Calculated properties

DFT-LDA run on Ta₂WNbC₂ in Pm, no. 6 (remark: doubtful: it includes the strain energy of another functional's geometry) finished: ΔH_f = -0.48 eV per atom
PET-OMat-S (machine-learned potential) run on Sc₃InO in Pm3̄m, no. 221 finished: V/N = 17.7 Å3/atom
DFT (PBEsol) run on BaIn₂Ga₂ in I4/mmm, no. 139, +3.6% biaxial strain in the (110) plane, other dimensions held finished: density of states N(E) averaged over approximately E_F ± 0.2 eV = 0.306 states/eV per atom, total energy per atom referenced to zero strain = 20.77 meV atom⁻¹, mean biaxial stress (tension positive) = 3.305 GPa
r2SCAN meta-GGA run on Na2PbSnCl6 in R3, -3% uniaxial strain along [0001] finished: lattice constant a = 7.358 angstrom, c-axis lattice parameter = 18.11 angstrom, ρ = 3.430 g cm⁻³, nearest-neighbor distance averaged over all atoms = 2.729 angstrom, d_min(Cl–first shell) = 2.702 angstrom, maximum first-shell bond length around chlorine = 3.055 angstrom